Simulation summary

Task: estimate the r2SCAN+rVV10 result for C2/m NbAs2(20-1) on Pnma PtSi(101).
Answer: work of separation 2.09 J m-2, shortest nearest-neighbor distance across the interface 2.34 angstrom and Φ(NbAs2) − Φ(PtSi) -0.0860 eV

Q: What does r2SCAN+rVV10 give for the I4/mmm RbAgO (110)/F-43m BeSe (100) interface?
A: The work of separation is 1.17 J m-2, the shortest nearest-neighbor distance across the interface is 1.54 angstrom and the interfacial dipole is -4.53 eV.

Q: What does r2SCAN+rVV10 give for the Fm-3m TiN (100)/I-42d ZnSnAs2 (100) interface (remark: this method failed a lab check: work of separation)?
A: The work of separation is 1.21 J m-2.

Task: estimate the r2SCAN+rVV10 result for the I41/amd YSi2 (001)/Pm-3m FeCo (110) interface.
Answer: work of separation 3.33 J m-2, shortest nearest-neighbor distance across the interface 2.16 angstrom and Φ(YSi2) − Φ(FeCo) -0.479 eV

Task: estimate the r2SCAN+rVV10 result for the I4/mmm NbGa3 (001)/Fm-3m Au (100) interface, fit 2.
Answer: work of separation 2.70 J m-2, shortest nearest-neighbor distance across the interface 2.58 angstrom and Φ(NbGa3) − Φ(Au) -0.816 eV

Q: What does r2SCAN+rVV10 give for Fm-3m TiN(100) on Fm-3m NaF(100), fit 2 (remark: this method failed a lab check: work of separation)?
A: The work of separation is 0.345 J m-2.

Task: estimate the r2SCAN+rVV10 result for the P21/m ZrTe3 (001)/P42/mnm MgF2 (100) interface (remark: this method failed a lab check: work of separation).
Answer: work of separation 0.189 J m-2

Q: What does r2SCAN+rVV10 give for Immm LiC(101) on I-42d CuInSe2(110)?
A: The work of separation is 0.422 J m-2, the shortest nearest-neighbor distance across the interface is 1.91 angstrom and the interfacial dipole is -1.88 eV.

Q: What does r2SCAN+rVV10 give for the P3121 GaPO4 (0001)/C2/c Ta2O5 (100) interface, fit 2?
A: The work of separation is 1.41 J m-2, the shortest nearest-neighbor distance across the interface is 1.80 angstrom and the interfacial dipole is 0.812 eV.

Q: What does r2SCAN+rVV10 give for I4/mmm In(101) on C2/m NbTe2(20-1)?
A: The work of separation is 0.620 J m-2, the shortest nearest-neighbor distance across the interface is 3.08 angstrom and the Φ(In) − Φ(NbTe2) is -1.07 eV.

Q: What does r2SCAN+rVV10 give for the Pca21 HfO2 (100)/Pm-3m Ca3SnO (100) interface?
A: The work of separation is 1.28 J m-2, the shortest nearest-neighbor distance across the interface is 2.12 angstrom and the interfacial dipole is 2.34 eV.

Task: estimate the r2SCAN+rVV10 result for the P21/m Zn3Mo2O9 (10-2)/R-3m BaGeF6 (10-10) interface.
Answer: work of separation 0.321 J m-2, shortest nearest-neighbor distance across the interface 2.05 angstrom and interfacial dipole 0.400 eV

Q: What does r2SCAN+rVV10 give for I4/mmm SrO2(001) on Pa-3 FeS2(100)?
A: The work of separation is 0.386 J m-2, the shortest nearest-neighbor distance across the interface is 2.80 angstrom and the interfacial dipole is -0.0791 eV.

Task: estimate the r2SCAN+rVV10 result for Fm-3m Mg2Ge(111) on F-43m GaAs(110).
Answer: work of separation 0.678 J m-2, shortest nearest-neighbor distance across the interface 2.53 angstrom and interfacial dipole -1.29 eV

Q: What does r2SCAN+rVV10 give for the Cmcm ZrSi (001)/P-3m1 PtTe2 (0001) interface?
A: The work of separation is 1.25 J m-2, the shortest nearest-neighbor distance across the interface is 2.80 angstrom and the Φ(ZrSi) − Φ(PtTe2) is -0.881 eV.

Q: What does r2SCAN+rVV10 give for the P21/m Pt6Si5 (001)/Fm-3m ZrO2 (111) interface (remark: this method failed a lab check: work of separation)?
A: The work of separation is 1.67 J m-2.

Task: estimate the r2SCAN+rVV10 result for Pnma Ni3B(011) on Fd-3m HfMo2(100), fit 2.
Answer: work of separation 5.51 J m-2, shortest nearest-neighbor distance across the interface 2.19 angstrom and Φ(Ni3B) − Φ(HfMo2) 0.787 eV

Q: What does r2SCAN+rVV10 give for P21/m HfTe3(001) on Fm-3m Cu(100)?
A: The work of separation is 1.28 J m-2, the shortest nearest-neighbor distance across the interface is 2.56 angstrom and the Φ(HfTe3) − Φ(Cu) is 0.331 eV.

Task: estimate the r2SCAN+rVV10 result for Im-3m W(111) on P63/mmc CuS(0001).
Answer: work of separation 4.02 J m-2, shortest nearest-neighbor distance across the interface 2.27 angstrom and Φ(W) − Φ(CuS) 0.566 eV

Task: estimate the r2SCAN+rVV10 result for the P21/m HfTe3 (10-1)/Fm-3m CeO2 (110) interface (remark: this method failed a lab check: work of separation).
Answer: work of separation 0.594 J m-2

Q: What does r2SCAN+rVV10 give for Pm-3m TmTl(110) on P2/c InNbO4(110) (remark: this method failed a lab check: work of separation)?
A: The work of separation is 2.66 J m-2.

Q: What does r2SCAN+rVV10 give for the P4/nmm BiOI (001)/R-3c Al2O3 (0001) interface?
A: The work of separation is 0.374 J m-2, the shortest nearest-neighbor distance across the interface is 2.89 angstrom and the interfacial dipole is -0.768 eV.

Task: estimate the r2SCAN+rVV10 result for the I4/mmm Ba2ZrO4 (110)/P-3m1 CaCd2Sb2 (01-11) interface, fit 2.
Answer: work of separation 0.723 J m-2, shortest nearest-neighbor distance across the interface 2.13 angstrom and interfacial dipole -1.37 eV

Task: estimate the r2SCAN+rVV10 result for the P4/nmm Ba2OTe (001)/Fm-3m CaO (100) interface.
Answer: work of separation 0.388 J m-2, shortest nearest-neighbor distance across the interface 2.93 angstrom and interfacial dipole 0.175 eV